Simulation summary

Ca2Ga3Zn [Cm] / LDA / energy of formation: -0.55 eV/atom
KRbAsOF5 [Imm2, #44] / SevenNet-0+D3(BJ) (machine-learned potential) / energy of formation: -2.38 eV/atom
potassium aluminum telluride (KAlTe2) [C2/c, #15] / vdW-DF3-opt1 (remark: doubtful: it includes the strain energy of another functional's geometry) / energy of formation: -0.78 eV/atom
ZrSi2C3 [Imm2, #44] / LDA (remark: doubtful: it includes the strain energy of another functional's geometry) / energy of formation: -0.03 eV/atom
rubidium thallium niobium selenide (RbTl2NbSe4) [I-42m, #121] / PET-MAD-S 1.6 (machine-learned potential) / energy of formation: -0.94 eV/atom
Cd5MgSe4Te2 [P3m1] / r2SCAN / energy of formation: -0.79 eV/atom
Cu2HgGeS2Te2 [Fmm2, #42] / r2SCAN-L / energy of formation: -0.20 eV/atom
intermetallic Ti5WCu2 [I4/mmm, #139] / r2SCAN+SOC / energy of formation: -0.02 eV/atom
intermetallic W3Mo2Ru [P4/mmm, #123] / PBEsol / energy of formation: 0.11 eV/atom
chromium zinc boride (Cr2ZnB) [P63/mmc, #194] / r2SCAN / energy of formation: 0.21 eV/atom
HgAlSBr [P3m1, #156] / vdW-DF3-opt2 / energy of formation: -0.93 eV/atom
intermetallic Ti2ZnAl3 [Cmmm, #65] / PET-OMat-S (machine-learned potential) / energy of formation: -0.41 eV/atom
SrHgAsH [P3m1] / r2SCAN / energy of formation: -0.60 eV/atom
rubidium lithium antimonide (RbLi2Sb) [Fm-3m, #225] / PBEsol / energy of formation: -0.44 eV/atom
ordered RbMg0.5Cd0.5As [P-4m2, #115] / r2SCAN / energy of formation: -0.69 eV/atom
intermetallic AuSn [Pm-3m, #221] / LAK (remark: doubtful: it includes the strain energy of another functional's geometry) / energy of formation: 0.22 eV/atom; vs experiment: AuSn (nickel arsenide structure, P63/mmc): formation enthalpy = -31 kJ/mol